SrHg3Ti4O12 (R-3), (21-31) surface by r²SCAN -> surface energy γ 1.16 J/m^2
Ti6Fe15Si7 (R-3), double counting: fixed, bands: r2scan, kelvin: 600 by r²SCAN+DMFT at 600 K with a fixed double counting, paramagnetic, with an assumed rate for phonons (remark: with mostly assumed scattering) -> DMFT resistivity at 600 K 3689 μΩ-cm, DMFT Seebeck coefficient at 600 K -77 μV/K
PbSn3O8 (P2), wavelength: 355, thickness: 2000, diameter: 50, bias: 3, gap: HSE06, bands: semilocal, hole mobility: 12.7 by HSE06, with r²SCAN's spin-orbit correction (remark: with an input set by hand) -> theoretical band gap energy Eg of the photodiode material 2.27 eV
Gd2CoIrB4 (P21/m) by r²SCAN+rVV10, harmonic -> lowest Γ-point optical phonon frequency (r2SCAN, negative if imaginary) 104 cm^-1, largest vibrational wavenumber at the Brillouin-zone centre (r2SCAN, LO shift omitted) 926 cm^-1, lowest r2SCAN vibrational frequency among modes that double the unit cell (negative for an imaginary mode) 73 cm^-1, max. imag. phonon freq. (r2SCAN, listed as negative, 0 if none) 0 cm^-1, phonon cutoff frequency from r2SCAN 929 cm^-1, average phonon frequency (r2SCAN) 363 cm^-1
Ag2SiTe3 (Cc), temperature: 300 by Boltzmann equation in r²SCAN -> average phonon broadening relative to mode frequency at room temperature from the BTE with the r2SCAN functional 8.68 %
Ga19P7Se13 (Cm) by DD-RSH-CAM with spin-orbit coupling -> theoretical energy band gap 1.60 eV
RaZrSe3 (P63/mmc) by r²SCAN+rVV10 -> mass density 6.32 g cm⁻³, E_hull (compound itself excluded from the hull) 22 meV atom⁻¹, cohesive energy 5.04 eV per atom, Fermi-level density of states 0.03 per eV per atom
Ge4MoO11 (P-1) by HSE -> theoretical smallest direct gap 3.32 eV, theoretical E_gap with SO coupling 3.27 eV
Hf3TeSe5 (P31m), start: r²SCAN, carriers: electrons by G0W0@r²SCAN, with spin-orbit coupling where it matters, at 300 K -> G0W0 electron density-of-states effective mass 1.86 m₀
orthorhombic InS (Pnnm) by a fit to the RPA's screening (on r²SCAN's bands) -> screening parameter μ 1.23 Å⁻¹
KMn2As2 (I4/mmm) by GGA-PBEsol -> ρel-ph (T = 300 K, lowest-resistivity direction) 61.35 μΩ-cm, unsigned mean current spin polarisation with phonon scattering alone 0.00 %, phonon-limited current spin polarization P, maximized over direction 0.00 %
Ba2ScIrO6 (Fm-3m) by r²SCAN -> E_form -2.65 eV per atom
Fe2CrW2N5 (R3m) by HSE -> theoretical energy band gap 0.65 eV
Ti2TaWC4 (I-4m2) by r²SCAN -> E_form -0.71 eV per atom
PtSn3Se4S4 (R-3m) by r²SCAN+rVV10 -> bulk elastic modulus 37 GPa
SnMo2O8 (C2/m) by vdW-DF3-opt2 -> mass density 4.72 g cm⁻³, E_hull (compound itself excluded from the hull) 54 meV atom⁻¹